Compound & Case & Functional & Remark & Result \\
\hline
thermal ALD of NiSi on Ni/Si-terminated NiSi(010) (axes b < a < c) from Ni(tmeda)Cl2, then SiH2I2 & doses: 10 Pa for 2 s then 100 Pa for 10 s, with 5 s purges, tmeda: tetramethylethylenediamine & a mean-field microkinetic model on optB88-vdW//rev-vdW-DF2 (worse than guessing on published processes) & this model missed its lab check; growth from the precursor alone may be false; the model has no sink for the precursor's carbon, so any that stays limits growth; some by-products' volatility is assumed; saturation is unsure, as dense layers rebuild the surface; self-limited growth; the amount may depend on the film's assumed reach & net Ni growth per cycle at 200 °C 9.7 atoms/nm²; net Si growth per cycle at 200 °C 9.8 atoms/nm² \\
thermal ALD of Ni on Ni(111) from Ni(CO)4, then H2O2 & doses: 10 Pa for 2 s then 100 Pa for 10 s, with 5 s purges & a mean-field microkinetic model on r²SCAN+rVV10//rev-vdW-DF2 (worse than guessing on published processes) & this model missed its lab check; the model has no sink for the precursor's carbon, so any that stays limits growth; unlimited, CVD-like growth from an endless supply of gas, with solid C favoured & net Ni growth per cycle at 200 °C 870 atoms/nm²; net Ni growth per cycle at 300 °C 64000 atoms/nm²; net Ni growth per cycle at 400 °C 160000 atoms/nm² \\